ScTaN2 in P63/mmc, +2.25% shear strain between [11-20] and [0001] by PBE => density of states within about 0.2 eV of the Fermi energy 0.016 states/eV per atom, energy relative to the unstrained structure 3.303 meV atom⁻¹, shear component of the stress tensor 4.318 GPa